{"compound": "clean Si(001)-2×1, strained by −1.5% in its plane", "system": "reaction SiH4(g) → SiH3* + H* (dissociative adsorption) at the two atoms of one dimer (bare Si and bare Si), 2.29 nm² cell", "method": "rev-vdW-DF2//r²SCAN+rVV10", "remark": "r2SCAN+rVV10 missed its lab check on barriers", "activation energy from the adsorbed state [eV]": 0.34, "transition state energy with respect to the isolated reactants [eV]": -0.03, "reverse activation barrier Ea(rev) [eV]": 1.99}
{"compound": "(0001) face of alpha-quartz SiO2 bearing 9.7 geminal silanols per square nanometer", "system": "etch step (*O)SiF3 + PF5(g) → *OPF4 + SiF4(g) (PF5 breaking the last Si-O back bond; once the site has reacted with 1 HF), 1.44 nm² cell", "method": "HSE06-D3(BJ)//r²SCAN+rVV10 with a ωB97M-V cluster correction", "remark": "r2SCAN+rVV10 missed its lab check on barriers; the saddle covers only part of the step", "activation energy from the adsorbed state [eV]": 3.07, "barrier height relative to the separated reactants [eV]": 2.81}